DFT results

- Cu (Fm-3m), In-Rh pair (In on Cu's site and Rh on Cu's site), 108-site supercell, 4.42 Å apart, on lattice sites 4.37 Å apart, sharing 2 host neighbours: PBEsol on rescaled r²SCAN geometries (remark: the same calculation in r2SCAN missed its lab check on indium's pairs in Cu and Ag) binding energy (positive for attraction) 0.034 eV